DFT results

According to hybrid DFT (HSE06), the complex formed by a vacancy on the Sb sublattice and a Te substitutional on Sb (V_Sb–Te_Sb) in GaSb-I (remark: Te_Sb–v_Sb(0) can rearrange into a lower defect; the host may rearrange around Te_Sb–v_Sb(0); Te_Sb–v_Sb can rearrange into a lower defect; v_Sb can rearrange into a lower defect) has a binding energy (positive if they attract) (Fermi level at mid-gap) of 0.65 eV and a binding energy (positive if they attract) (between neutral defects) of 1.16 eV. At the hybrid DFT (HSE06) level, Hf on Si's site next to N on O's site in alpha-quartz SiO2 (P3221) shows a binding energy (positive if they attract) (Fermi level at mid-gap) of -0.21 eV, a binding energy (positive if they attract) (Fermi level at the conduction band's bottom) of -0.21 eV and a binding energy (positive if they attract) (between neutral defects) of -0.24 eV. At the hybrid DFT (HSE06) level, the complex formed by the H interstitial and a vacancy on the Ga sublattice (Hᵢ–V_Ga) in monoclinic InGaZnO₄ (P2/m) (an ordered alloy) (remark: the host may rearrange around v_Ga(0); v_Ga can rearrange into a lower defect) shows a binding energy (positive if they attract) (Fermi level at mid-gap) of 2.26 eV. At the hybrid DFT (HSE06) level, the complex formed by a Ta substitutional on Hf and a Ca substitutional on Hf (Ta_Hf–Ca_Hf) in monoclinic HfO₂ (P2₁/c) shows a binding energy (positive if they attract) (Ca_Hf(-2) + Ta_Hf(+1) → Ca_Hf–Ta_Hf(-1)) of 0.61 eV, a binding energy (positive if they attract) (Ca_Hf(-2) + Ta_Hf(0) → Ca_Hf–Ta_Hf(-2)) of 0.15 eV and a binding energy (positive if they attract) (Ca_Hf(-2) + Ta_Hf(-1) → Ca_Hf–Ta_Hf(-3)) of -0.31 eV.